Simulation summary

## Ca8Rh2Ge (space group Cm)
r2SCAN meta-GGA results
shortest Ca–Rh distance: 2.89 Å
shortest Ca–Ge distance: 3.11 Å

## MgGa3Sn (space group Pmmn)
r2SCAN meta-GGA results
distance between nearest gallium atoms: 2.67 Å
shortest Mg–Ga distance: 2.85 Å
shortest Ga–Sn distance: 2.86 Å

## KNaMn2Cl6 (space group C2/c)
r2SCAN+U+rVV10 results
shortest Mn–Cl distance: 2.32 Å
shortest Na–Cl distance: 2.70 Å
shortest K–Cl distance: 3.00 Å

## Nb3V4Fe2 (space group P-1)
r2SCAN meta-GGA results
shortest V–Fe distance: 2.46 Å
shortest Nb–V distance: 2.87 Å

## Mg3Ag2Ga4Al2 (space group P-3m1)
r2SCAN meta-GGA results
shortest Ag–Ga distance: 2.58 Å
shortest Ga–Al distance: 2.61 Å
shortest Mg–Ga distance: 2.82 Å

## Mg2AgBi (space group P4/mmm)
r2SCAN meta-GGA results
shortest Mg–Ag distance: 2.87 Å
shortest Mg–Bi distance: 3.31 Å

## Na2HfSnSe4 (space group P2/m)
r2SCAN+rVV10 results
shortest Hf–Se distance: 2.66 Å
shortest Na–Se distance: 2.91 Å
shortest Sn–Se distance: 2.92 Å

## BaSr6Ca3 (space group P-1)
r2SCAN meta-GGA results
shortest Sr–Ca distance: 4.12 Å
distance between nearest calcium atoms: 4.16 Å
shortest Ba–Sr distance: 4.17 Å
shortest Ba–Ca distance: 4.21 Å

## MgCr3(SO4)3(SeO4)3 (space group P1)
r2SCAN+U results
shortest S–O distance: 1.45 Å
shortest Se–O distance: 1.61 Å
shortest Cr–O distance: 1.91 Å
shortest Mg–O distance: 2.02 Å

## La2MgAg4Ga3 (space group P-4m2)
r2SCAN meta-GGA results
shortest Ag–Ga distance: 2.55 Å
shortest Mg–Ag distance: 2.69 Å
shortest La–Ga distance: 3.36 Å

## AgCuPSe4 (space group I-4)
r2SCAN+rVV10 results
shortest P–Se distance: 2.22 Å
shortest Cu–Se distance: 2.36 Å
shortest Ag–Se distance: 2.61 Å

## Rb2NaAmI6 (space group R-3m)
r2SCAN+rVV10 results
shortest Na–I distance: 3.04 Å
shortest Am–I distance: 3.05 Å
shortest Rb–I distance: 4.15 Å

## Y6SbS5 (space group C2/m)
r2SCAN meta-GGA results
shortest Y–S distance: 2.70 Å
shortest Y–Sb distance: 2.96 Å

## Fe2Ti2O7 (space group C2/m)
r2SCAN+U results
shortest Ti–O distance: 1.78 Å
shortest Fe–O distance: 1.94 Å

## NiIn6Bi2 (space group P-62m)
r2SCAN+rVV10 results
shortest Ni–In distance: 2.76 Å
shortest In–Bi distance: 3.14 Å

## BiAsO3 (space group P2_1/c)
r2SCAN+rVV10 results
shortest As–O distance: 1.78 Å
shortest Bi–O distance: 2.18 Å